| Crystal | Symmetry | System | Functional | Result |
|---|---|---|---|---|
| In$_{2}$GaAlAs$_{3}$N | No. 6 | - | DFT (LDA) | enthalpy of formation -0.30 eV/atom |
| SnCdSeTe | No. 160 | - | rVV10 | a 4.346 Å; unit-cell edge length c 21.11 Å |
| stannite CZTSe | - | P atom occupying a Se lattice site, 1 in 16 | DFT-PBE | computed energy gap between occupied and unoccupied states 0.000 eV |
| Ga3InP4 | Cm | - | HSE06@PBE | computed E$_{gap}$ 1.65 eV |
| alpha-TiPd (1 1 0) | - | 9.6 Å film | optB86b-vdW | electron work function 4.31 eV |
| rock-salt zirconium mononitride | No. 225 | Pb atom occupying a Zr lattice site, 1 in 16 | PET-OMat-S (machine-learned potential) | substitutional energy 6.63 eV |
| Ga3Al2As2Sb3 | R3m | (11-20) surface, 4.3 Å film | PET-MAD-S 1.6 (machine-learned potential) | specific surface energy 0.53 J m⁻² |
| anduoite (ruthenium diarsenide) | - | (0 1 0) slab, 15.4 Å film | DFT-PBEsol | computed minimum direct band gap 0.328 eV |